DFT results

Al2GaTe3 [C2/m]
functional: r2SCAN
remark: doubtful: it includes the strain energy of another functional's geometry
formation energy per atom: -0.47 eV per atom

Rb2InBiCl6 [R3]
functional: MACE-MPA-0 (machine-learned potential)
formation energy per atom: -1.52 eV per atom

HfPdAu6 [C2/m], ordered C2/m structure with 83% unlike-atom pairs
functional: MACE-MPA-0 (machine-learned potential)
formation energy per atom: -0.26 eV per atom

Hg3Sn2Se5 [I4/mmm]
functional: r2SCAN
formation energy per atom: -0.25 eV per atom

Ca5In4Al [P4/mmm]
functional: r²SCAN+SOC
formation energy per atom: -0.50 eV per atom

RbPrO2 [R-3m]
functional: mBEEF
remark: doubtful: it includes the strain energy of another functional's geometry
formation energy per atom: -2.86 eV per atom

SrAu2BiF8 [P-1]
functional: vdW-DF-cx
remark: doubtful: it includes the strain energy of another functional's geometry
formation energy per atom: -2.17 eV per atom

Hf2TaSe4Te2 [C2/m]
functional: MS0
remark: doubtful: it includes the strain energy of another functional's geometry
formation energy per atom: -0.94 eV per atom